Computed values

GeSiCSn (space group Pm), -1.5% biaxial strain in the (010) plane; DFT-PBEsol; volume per atom: 17.7 Å³ per atom